* Pt$_{2}$NiSi$_{4}$ (R-3m), (11-20) surface, 9.4 Å film: r2SCAN work function 4.97 eV